| Formula | Space group | Case | Theory | Remark | Result | experiment |
|---|---|---|---|---|---|---|
| MgIrO4 | Pnc2, #30 | P_O (next to 2 Ir and 1 Mg), 1-in-16 replacement | DFT (r2SCAN) | - | average DOS within approximately ±0.4 eV of the Fermi level 0.615 states/eV per atom | - |
| Cu2Al2STe3 | C2, #5 | - | rMS-RPBEl | - | m_h* (harmonic average over directions) 0.340 m₀ | - |
| Cd2Hg2MgZn5Se10 | Pm | - | PET-OMAD-S (machine-learned potential) | - | formation enthalpy -0.59 eV atom⁻¹ | - |
| (100)-oriented BaNiGe surface | Pnma, #62 | 5.9 Å thick layer | DFT (r2SCAN) | - | average nearest-neighbor distance 2.599 Å; slab thickness between the outermost nuclei 5.795 Å; minimum distance between any two atoms 2.290 Å | - |
| Pb2AlTaO6 | R-3 | neutral Al vacancy, 40-atom cell, from the pure elements | MACE-MPA-0 (machine-learned potential) | - | ΔE_f 10.09 eV | - |
| Zn2SiO4 | I-42d, #122 | - | hybrid DFT (HSE06) | - | computed VBM–CBM gap 4.69 eV | Zn2SiO4 (willemite, R-3): band gap 5.4 eV |
| HfZr5Ga2O2 | Amm2, #38 | - | DFT (r2SCAN) | - | density ρ 7.950 g/cc; average nearest-neighbor distance 2.377 Å; unit-cell edge length a 8.678 Å; lattice parameter b 3.454 Å; c 11.23 Å; average bond length from Zr to its 2 closest atoms 2.317 Å | - |
| cubic BaFeO3 | Pm-3m | Mn substituting for Fe, 1 in 7 | hybrid DFT (HSE06) | doubtful: the cells may differ in a second way, such as a distortion that only some of them made, so their differences needn't come from the stated change | average DOS within approximately ±0.4 eV of the Fermi level 0.010 states/eV per atom; largest atomic spin magnetic moment 3.401 Bohr magnetons | - |
| BaRh2Sb | R-3m, #166 | Pb_Sb, 1-in-8 replacement | hybrid DFT (HSE06) | - | average DOS within approximately ±0.4 eV of the Fermi level 0.258 states/eV per atom | - |
| tetragonal SrHfO3 | - | Ag_Sr, 1-in-6 replacement | DFT (r2SCAN) | - | cell spin magnetic moment 1 Bohr magnetons; largest atomic spin magnetic moment 0.156 Bohr magnetons | - |
| BSe | - | B_Se⁰ in a sheet, simulation box of 36 atoms | hybrid DFT (HSE06) | - | computed widest gap in the density of states around E_F 2.414 eV; computed energy of the lowest unoccupied state relative to the highest occupied state 0.000 eV | - |
| (110)-oriented Ta5W4 surface | I4/mmm, #139 | 13.7 Å thick layer | HISS | doubtful: it includes the strain energy of another functional's geometry | surface energy σ 3.22 J m⁻² | - |
| D022 VAl3 | - | Sc_V, 1-in-9 replacement | DFT (LDA) | - | substitutional energy 0.03 eV | - |
| Pd2Al | Pnma, #62 | Sb_Pd (site 2 of 2), 1-in-16 replacement | DFT-PBEsol | - | average DOS within approximately ±0.4 eV of the Fermi level 0.275 states/eV per atom | - |
| Mg3WO6 | P21/c | (010) surface, 10.6 Å film | N12-SX | - | computed minimum vertical band gap 4.473 eV | - |
| Hf3Zr3GaBi2 | P-62m, #189 | - | DFT (r2SCAN) | - | average volume per atom 22.3 Å³/atom | - |
| CoIn | P6/mmm | Mg substituting for In (site 2 of 2), 1 in 18 | DFT (r2SCAN) | doubtful | cell spin magnetic moment 28.89 Bohr magnetons | - |
| MoGe2O6 | C2/c | (001) surface, 10.6 Å film | DFT (LDA) | doubtful: the run may have ended in a false, metastable or unconverged electronic or spin state | average DOS within approximately ±0.2 eV of the Fermi level 0.567 states/eV per atom; largest atomic spin magnetic moment 0.000 Bohr magnetons | - |
| CaMgFe6O10 | Amm2, #38 | - | DFT-PBEsol | doubtful | average volume per atom 9.6 Å³/atom | - |
| Sn3Ge2S2Se8 | Cm | sheet, 2 layers | rVV10 | doubtful | valence band maximum below the vacuum level 6.08 eV | - |
| covellite CuS | P63/mmc, #194 | - | AM05 | - | average DOS within approximately ±0.4 eV of the Fermi level 0.337 states/eV per atom | - |
| Ga3Al4N7 | R-3m, #166 | Zn_Al (site 2 of 2), doped with 25% zinc | DFT (r2SCAN) | doubtful: the moment doesn't fit the electron count, so bands are partly filled on this k-mesh | cell spin magnetic moment 0.839 Bohr magnetons; largest atomic spin magnetic moment 0.362 Bohr magnetons | - |
| YSc5InN7 | Cm, #8 | V_N⁰ (site 6 of 7), simulation box of 28 atoms | hybrid DFT (HSE06) | - | computed widest gap in the density of states around E_F 1.075 eV; computed energy of the lowest unoccupied state relative to the highest occupied state 0.000 eV | - |
| (001)-oriented LaRhSi surface | P213, #198 | 12.7 Å thick layer | hybrid DFT (HSE06) | - | computed VBM–CBM gap 0.00 eV | bulk LaRhSi (cubic, P213): band gap 0 eV (a metal, no gap) |
| WMo2O8 | - | W_Mo⁰ in a sheet, pure-element reservoirs, 33-atom supercell | DFT (r2SCAN) | doubtful | ΔE_f -0.15 eV | - |
| 2H-WSe2 | P63/mmc | Sb substituting for Se, 1 in 16 | r²SCAN+rVV10 | - | unit-cell edge length a 3.310 Å; c 13.26 Å; average distance from the impurity site to the 3 nearest atoms 2.749 Å; volumetric strain based on volume per atom 1.424 % | - |
| CsCN5O2 | Cc, #9 | - | DFT (LDA) | - | computed VBM–CBM gap 2.74 eV | - |
| Au8Ag2InGa | C2/m, #12 | - | DFT-PBEsol | - | formation enthalpy -0.08 eV atom⁻¹ | - |
| Ti2Si3C5 | Imm2, #44 | - | HISS | - | computed widest gap in the density of states around E_F 1.883 eV; computed energy of the lowest unoccupied state relative to the highest occupied state 1.883 eV | - |
| Cu3AgNb4O12 | P1, #1 | - | SevenNet-0 (machine-learned potential) | - | transverse elastic wave velocity in the polycrystal 2.636 km/s; Θ_D (elastic) 388.7 K | - |
| (110)-oriented MgSc5Ni4 surface | P4/mmm, #123 | 6.7 Å thick layer | DFT (r2SCAN) | - | work function φ 3.54 eV | - |
| IrCo2Al4 | R-3m, #166 | Co_Ir⁰, simulation box of 28 atoms | optB88-vdW | - | average DOS within approximately ±0.4 eV of the Fermi level 0.617 states/eV per atom | - |